monoclinic Cu$_2$GeMg$_3$O$_6$ [C2/m] by DFT (r2SCAN) → ρ$_{calc}$ 4.82 g/cc, atomization energy per atom 4.86 eV/atom
monoclinic NiO$_8$Tc$_2$ [C2/m] by r2SCAN+U+rVV10 → mean atomic volume 14.3 A^3/atom
hexagonal GaN$_2$Y$_3$ [P6$_3$/mmc] by DFT (r2SCAN) → ρ$_{calc}$ 5.59 g/cc, energy relative to competing phases 117 meV/atom, atomization energy per atom 5.57 eV/atom, density of states at the Fermi level 0.33 per eV per atom
monoclinic tungsten sulfoselenide (WSeS) [C2/m] by r2SCAN+rVV10 → elastic shear modulus 39 GPa, Young's modulus 95 GPa
AcAsS [P21/m] by hybrid DFT (HSE06) → computed bandgap 0.00 eV
rhombohedral ordered Sr$_{0.5}$Ca$_{0.5}$HfO$_3$ [R-3] by DFT (r2SCAN) → mean atomic volume 14.1 A^3/atom
monoclinic ordered YGe$_{0.5}$Si$_{0.5}$ [P2$_1$/m], (20-1) facet by DFT (r2SCAN) → surface energy 1.28 J/m²
tetragonal GeScTe [P4/nmm], (001) facet by DFT (r2SCAN) → surface energy 0.23 J/m²
orthorhombic K$_2$NiSb$_2$ [Cmcm] by DFT (r2SCAN) → B$_0$ 20 GPa
triclinic InLi$_3$O$_8$V$_2$ [P1] by DFT (r2SCAN) → computed bandgap 3.17 eV
Si3TeO9 [P63/m] by DFT (r2SCAN) → mean atomic volume 14.6 A^3/atom
orthorhombic Ba$_2$Se$_3$Zn [Pnma] by hybrid DFT (HSE06) → computed minimum direct band gap 2.62 eV
Cs2W2O7 [P21/c] by DFT (r2SCAN) → net spin moment 0.00 μ_B/atom
triclinic N$_8$Zr$_7$ [P-1] by DFT (r2SCAN) → net spin moment 0.00 μ_B/atom
hexagonal LaNi$_2$Si$_2$Ta [P-6m2] by r2SCAN, with the LDA for the positron → bulk positron lifetime 163 ps
triclinic CuLi$_4$Mg$_2$Rb$_5$S$_9$TeZn$_3$ [P1] by DD-r2SCANH with spin-orbit coupling → DD-r²SCANH direct–fundamental gap difference E$_g$,dir − E$_g$ 0.00 eV